Simulation summary

formula	space group	case	method	remark	result
Si-Br bond cleavage in Si(SiH3)3-Br (cluster model of halogen-etched Si) by aqueous HF2⁻	-	no additional explicit waters, 1 M etchant, associative pathway	DLPNO-CCSD(T)/CBS//B3LYP-D4 plus ωB97M-V/SMD solvation	this method missed its lab check; rough, as its top isn't a saddle; with so few waters the barrier may be far off	overall free-energy barrier ΔG‡ (25 °C, largest climb from the reactants or any earlier minimum) 27.2 kJ/mol; log10 k (Eyring, per bond, k in s⁻¹, 25 °C, 1 M etchant) 8.0
Cd(C2H8N2)2(H2O)2²⁺ (aq)	-	distorted octahedral, singlet, ligand bound by 4 amine N; ligand, in any protonation state: ethylenediamine	ωB97M-V/SMD//B3LYP-D4 with no outer waters	-	HOMO energy -9.761 eV; LUMO energy (may be a diffuse state) 0.652 eV; continuum-model energy of solvation -761.8 kJ/mol; dipole moment (origin at the center of mass) 2.75 D
HfZrO4	Pc	Sr-for-Hf substitution neighboring a F-for-O substitution, polar orthorhombic phase, Hf and Zr in alternate (001) planes, charge 0, spin 1/2, on the O site with 2 Hf and 1 Zr at a mean 2.11 Å, about C1 symmetry, nucleus: Hf with 7 O at 2.01 to 2.25 Å, 2.19 Å from the atom with the most spin	r²SCAN on HSE06 geometries	this charge is never the stable one; the defect's images may have set the spin's place; the isotropic part lacks core polarization	¹⁷⁷Hf isotropic hyperfine parameter a_iso -22.7 MHz; ¹⁷⁷Hf anisotropic hyperfine parameter b (A∥ = a + 2b) -0.67 MHz
β-Si3N4(0001) with 6.0 NH2 and 6.0 NH per nm²	-	band of the free N-H stretch of hydrogen-bonded NH2 bonded to Hf and Si (the lower in wavenumber of 2 such; one mode per cell) at the reacting site before the step N-H* + N-Hf(NH2)3* → (N)2Hf(NH2)2* + NH3 (earlier: HfCl4 binds at N-H and loses Cl as HCl, then NH3 replaces the grafted group's Cl with NH2, releasing HCl (three times)), 1.5 nm² cell	DFT (PBEsol)	not checked against measurements; rough, from few k-points	IR band intensity per simulation cell (sum over both field directions parallel to the surface) 11 km/mol
bare Mo(110)	-	Cl atom (bonded to W, and to 2 Mo of the surface) of intact adsorbed WOCl4, coverage 0.89 per nm²	r²SCAN on r²SCAN+rVV10 geometries	partly dissociated, with a bond stretched by over 18%; at best metastable, as a reacted form is lower	Bader charge on Cl in the ground state -0.59 e; final-state Bader charge of Cl, including the core-hole charge -0.07 e; Bader electrons gained by the adsorbate upon core-hole creation (overestimates the charge transfer) 0.64
the reaction SiCl2N(CH3)2* → N(CH3)2* + SiCl2* on Si-terminated HfSi(210) (axes b < c < a)	-	-	harmonic transition-state theory on optB88-vdW//rev-vdW-DF2	the same calculation in rev-vdW-DF2 missed its lab check on barriers	log10 of the rate constant of the forward reaction in s⁻¹ at 200 °C 6.4; log10 of the rate constant of the forward reaction in s⁻¹ at 300 °C 7.7; log10 of the rate constant of the forward reaction in s⁻¹ at 400 °C 8.6; lg(k_rev/s⁻¹) at 300 °C, site-normalised, unit coverages 9.1
the reaction SiIN(CH3)2* → N(CH3)2* + SiI* on Mo/Si-terminated tetragonal MoSi2(110)	-	-	harmonic transition-state theory on rev-vdW-DF2	this method missed its lab check on barriers; an adsorbate has partly split	log10 of the rate constant of the forward reaction in s⁻¹ at 200 °C 3.1; log10 of the rate constant of the forward reaction in s⁻¹ at 300 °C 5.0; log10 of the rate constant of the forward reaction in s⁻¹ at 400 °C 6.3
shorted capacitor of wurtzite Al0.67Sc0.33N (0001) on Pt(111) and under W-ended WN(0001)	-	8 cation planes thick, ordered alloy with zigzag chains of the rarer cation, fcc Pt and NiAs-type WN strained to fit the film, abrupt single-domain model, polarized toward the top interface	LDA on r²SCAN+rVV10 geometries	the same calculation in HSE06 missed its lab check	n-type Schottky barrier with polarisation pointing away from the interface 1.47 eV; conduction-band offset from the electrode Fermi level (P toward the interface) 1.16 eV; hole barrier height for polarization directed away from the interface 1.23 eV; hole Schottky barrier height with polarization pointing toward the interface 1.54 eV
a-InGaZnO (In:Ga:Zn = 3:1:2)	-	O atom (bonded to 3 In and 1 Zn; 3.08 Å from the defect) at an O vacancy holding two H (charge 0; as two H on metals; the missing O was bonded to 2 In, 1 Ga and 1 Zn; nearest metals In at 2.0 Å, In at 2.2 Å, Ga at 2.3 Å, Zn at 2.8 Å and Ga at 3.3 Å)	HSE06 on r²SCAN geometries	such values missed their lab check; a learned potential made the glass; includes a lasting rearrangement of the glass	NQCC C_Q for ¹⁷O 2.48 MHz
initially bare amorphous HfO2, then modified (O replaced by 2 Cl: 0.8 per nm²)	-	recoil ejection of Cl from the surface, kick along the outward normal to the Cl atom, which has 2 Cl-Hf bonds to the surface and lies 0.44 Å below the highest atom, 1.19 nm² cell at 0 K, one trajectory after a recoil of 7.342 eV	r²SCAN molecular dynamics	the fragment may still share charge with the slab where its flight was stopped; a learned potential made the glass	upward displacement of the Cl atom at 74.79 fs 3.51 Å; upward displacement of the Cl atom at 89.89 fs 4.02 Å
α-quartz SiO2	-	S-for-O substitution neighboring an Al-for-Si substitution, charge 0, spin 1/2, about C1 symmetry, nucleus: Al with 3 O at 1.69 to 1.71 Å and 1 S at 2.33 Å, part of the defect, 2.33 Å from the atom with the most spin	r²SCAN on HSE06 geometries	the isotropic part lacks core polarization	²⁷Al isotropic hyperfine coupling constant -15.2 MHz; ²⁷Al anisotropic hyperfine constant b (A∥ = a + 2b) -0.21 MHz
reaction Rh(CH3C(O)CHC(CH2)O)(acac)2* → Rh(acac)2* + CH3C(O)CHC(CH2)O* on Rh(100)	-	acac: acetylacetonate	r²SCAN+rVV10//rev-vdW-DF2	the same calculation in rev-vdW-DF2 missed its lab check; close to its periodic image, so may depend on the cell's size; the barrier may be too low, as DFT didn't follow the whole path	forward activation barrier from the adsorbed reactant 1.04 eV
a-InGaZnO (In:Ga:Zn = 2:3:1)	-	O atom (bonded to 2 In and 1 Ga at 1.83 to 2.33 Å), melt-quench model no. 4, without defects	LAK on r²SCAN geometries	such values missed their lab check; a learned potential made the glass	NQCC C_Q for ¹⁷O 4.18 MHz
post-reaction complex of the gas-phase protolysis Al(CH3)2Cl + HBr → Al(CH3)2Br + HCl	-	in the singlet electronic state	ωB97X-D3(BJ)	-	distance between the H and Cl atoms that become bonded in the reaction 1.29 Å; Mayer bond order of the H–Cl bond formed in the reaction 0.92
periclase (MgO)	-	Pt-for-Mg substitution, total magnetization (μB): 1 for q = +1, 2 for q = 0	HISS	a lower electronic state was found; such values missed their lab check	PL FWHM (0 K, electron capture, initial charge +1) 0.90 eV
polar orthorhombic (Pca21) Hf0.5Zr0.5O2 with N on 3.12% of the anion sites and F on 3.12% of the anion sites	-	0 GPa, one Hf16Zr16O60N2F2 quasirandom supercell, lowest of the unconstrained ferroelectric switching paths found, 32 formula units	r2SCAN meta-GGA	not checked against measurements	ferroelectric switching barrier 62.2 meV per formula unit
w-AlN	-	O-for-N substitution neighboring a Hf-for-Al substitution, charge -1, spin 1/2, about Cs symmetry, nucleus: N with 4 Al at 1.87 to 1.94 Å, 4.12 Å from the atom with the most spin, mean of 2 alike	DD-PBE0 on HSE06 geometries	-	¹⁴N isotropic hyperfine coupling constant 6.21 MHz; dipolar hyperfine coupling T of ¹⁴N (A∥ = A_iso + 2T) 0.81 MHz; ¹⁴N nuclear quadrupole coupling constant -0.27 MHz; integrated spin magnetization in the atom's Voronoi volume 0.016 electrons
RhAl	Pm-3m	Ga migration by the vacancy mechanism, on Al's site, paired with a vacancy of Al, rich limits set by the pure elements or spontaneous vacancies, ignoring other compounds	r2SCAN meta-GGA	this method missed its lab check; diffusion in real samples may be far faster	diffusion activation energy at the equilibrium vacancy concentration under Rh-rich conditions 2.10 eV; diffusion activation energy at the equilibrium vacancy concentration under Al-rich conditions 3.88 eV
F-43m GaP with [Ge_Ga] = 1.5×10²¹ cm⁻³ (6.25% of Ga sites)	-	neutral dopants arranged periodically, fixed undoped r2SCAN cell, without spin-orbit interaction	HSE06 on r²SCAN geometries	not checked against measurements	calculated bandgap of the undoped material 2.263 eV
amorphous Al2O3 with an unpassivated surface	-	ligand transfer O* + NbCl5 → O-NbCl4* + Cl*, which hands Cl to a top Al atom (originally bonded to 3 O), surface area of 1.11 nm² per cell	transition-state theory on RPBE//r²SCAN+rVV10	not checked against measurements; a higher saddle may lie on the way; a ligand has nearly transferred in the adsorbed state; one patch of a glass that a learned potential made	lg(k/s⁻¹) at 150 °C, reactant already adsorbed 0.7; lg(k/s⁻¹) at 250 °C, reactant already adsorbed 2.9; lg(k/s⁻¹) at 350 °C, reactant already adsorbed 4.4
gas-phase protolysis NbH3Cp2 + CH3OH → NbH2(CH3O)Cp2 + H2	-	-	ωB97X-D3(BJ)	-	S(TS) − S(separated reactants) at 298 K and 1 bar on the singlet spin surface -164.4 J/(mol K); vibrational zero-point component of Δ‡H on the singlet PES referenced to the separated reactants -4.3 kJ/mol
single Ag atom adsorbed on clean NiAl(110)	-	-	RPBE	the same calculation in r2SCAN+rVV10 missed its lab check on metal adatoms	Eb of the adatom relative to the free atom (negative = bound) -1.966 eV
bixbyite Y2O3(111) fluorinated to 9.3 F nm⁻²	-	etch step *YF3 + *O + HF(g) + HF(g) → *YF3-F + *O-H + HF(g) (HF splitting its H-F bond over YF3 and O, with a second HF as the proton's relay), simulation cell of 1.94 nm²	RPBE//r²SCAN+rVV10	not checked against measurements; a better way to the gas may need less; the surface has many forms, and lower ones may exist	desorption energy E_des of the volatile product 0.67 eV
the reaction SiH3N(CH3)2* → SiH2N(CH3)2* + H* on Si-terminated CoSi2(111) precovered with 9.0 Cl per nm²	-	1.12 nm² cell	optB88-vdW//rev-vdW-DF2	the same calculation in rev-vdW-DF2 missed its lab check on clean surfaces' barriers; the surface itself rearranges; the layer rearranges into a higher form than its reference, and a lower one may exist; may include a further rebuilding of the surface; the clean surface was searched harder than the layer; it binds differently on the clean surface; the clean surface's value is doubtful	ETS(covered) − ETS(clean), both relative to the gas phase 1.07 eV
F-43m InSb containing 2.3×10²⁰ cm⁻³ of Mg_In defects (1.56% of In sites)	-	neutral dopants in a periodic supercell, lattice constants fixed at the undoped r2SCAN+rVV10 values, without SOC	LAK on r²SCAN geometries	not checked against measurements	scattering potential of the dopant for valence band holes (product of cell volume and r.m.s. matrix element, wave vector change 0.42 Å⁻¹, 0.18 eV from the band edge) 27 eV Å³
TiC	Fm-3m	Rh-for-Ti substitution, Δμi ≤ 0 and vacancy E_f ≥ 0 as the only bounds on the rich limits, no limits from other compounds	optB86b-vdW on r²SCAN geometries	not checked against measurements	solution energy of Rh under Ti-rich conditions, relative to bulk Rh 2.67 eV; solution energy of Rh under C-rich conditions, relative to bulk Rh 1.81 eV
uncovered (111) face of copper	-	O atom (in CO; bonded to C) of the adsorbed product of the step W(CO)6 → W(CO)5* + CO*, coverage 1.14 × 10¹⁴ cm⁻²	PBEsol ΔSCF on r²SCAN+rVV10 geometries	its lab check passed, but had no case like this; the product may have lower forms	O 1s BE (vs. EF, one-point calibration to experiment) 531.42 eV
reaction in water with HF and Si(OH)3(SiH(SiH3)2) as reactants and SiF(OH)3 and SiH2(SiH3)2 as products	-	1 mol dm⁻³ in pure water, undissociated forms, no explicit solvent	ωB97M-V/SMD//B3LYP-D4	checked against only a few measurements; the continuum hydrates HF too weakly	G(products) − G(reactants) at 25 °C -154.5 kJ/mol; ΔE_elec of reaction -140.6 kJ/mol
rhombohedral Bi2Se3	-	Au-for-Bi substitution	r²SCAN+rVV10	-	QTAIM charge of the Au atom with the defect in the +2 charge state 0.19 e; QTAIM charge of the Au atom with the defect in the 0 charge state 0.21 e; QTAIM charge of the Au atom with the defect in the -2 charge state 0.01 e
amorphous InGaZnO4 (cooled at 270 K/ps)	-	O atom (neighbours Zn at 1.90 Å (which has 4 O), In at 2.00 Å (3 O), In at 2.07 Å (5 O); 3.54 Å from the defect) at an O vacancy holding one H (charge 0; as H on metal; the missing O was bonded to 1 In and 3 Zn; nearest metals Zn at 1.9 Å, Zn at 2.1 Å, Zn at 2.3 Å, In at 2.5 Å and Ga at 3.7 Å)	r2SCAN meta-GGA	not checked against measurements; a learned potential made the glass; the structure isn't a minimum in HSE06; this form is never the stable one in HSE06	¹⁷O a_iso -51.8 MHz; principal ¹⁷O hyperfine coupling constant of smallest magnitude -39.7 MHz; principal ¹⁷O hyperfine coupling constant of intermediate magnitude -40.7 MHz; ¹⁷O hyperfine principal value (largest in magnitude) -74.9 MHz
amorphous Si2N2O with NH2, OH and NH surface densities of 1.7, 3.4 and 3.4 nm⁻², respectively	-	etch step (*N)(*O)2Si(NH2) + HCl(g) → (*N)(*O)SiCl(NH2) + *OH (HCl breaking the Si-O back bond), attack on the 1.63 Å bond of the Si with pre-reaction bonds to O (1.63, 1.64 Å) and N (1.71, 1.72 Å), in a cell of 1.18 nm²	r²SCAN+rVV10	one patch of a glass that a learned potential made; one site of one small amorphous model; the saddle covers only a later part of the step; the surface is metastable, as it has a lower form; so low a frequency is only rough	ν_imag(TS) (lower bound) 59 cm⁻¹
amorphous MgSiO3 network	-	reaction Mg-O + NH3 → Mg-NH2 + H-O of one molecule with one Mg-O bond, saddle-point configuration, typical Mg–O bond 2.19 Å, attacked Mg with 6 O, leaving O bonded to 1 Si and 3 Mg, angles to the bond 90°, 90° and 99°	r²SCAN+rVV10	a learned potential made the glass; other bonds change too; leaves out any barrier to the bond's final parting; a higher saddle may lie on the way	imaginary frequency ν‡ with the rest of the glass network frozen 356 cm⁻¹; Mg–O distance for the scissile bond (attacked to departing atom) 2.33 Å; distance of the molecule's nitrogen atom from the attacked magnesium atom 2.14 Å; internuclear distance r from the transferred H to the N of the attacking molecule 2.47 Å; separation between the departing oxygen and the hydrogen being transferred 1.17 Å